Computed values

According to r2SCAN+rVV10, orthorhombic Sr₆Bi₃O (Cmc2₁, orthorhombic) has a shear modulus of 11 GPa and a Young's modulus of 29 GPa.

At the r2SCAN+rVV10 level, a (101̄7)-oriented surface of trigonal ordered In₀.₂₅Ga₀.₇₅S (P3m1, trigonal) (remark: may be polar) shows a surface energy of 0.75 J/m2.